We ran phonons alone in PBEsol, with the spins held in order, at 300 K on Fe2MnAl (I4/mmm) (remark: relaxed again into space group I4/mmm) and found that its phonon-limited electron mean free path at room temperature is 1.0 nm and its phonon contribution to the electrical resistivity at room temperature is 193.00 μΩ cm. When Ce2Co15Al2 (R-3m) is calculated with phonons alone in PBEsol, with the spins held in order, at 300 K, the phonon-limited electron mean free path at room temperature is 5.1 nm and the phonon contribution to the electrical resistivity at room temperature is 66.27 μΩ cm.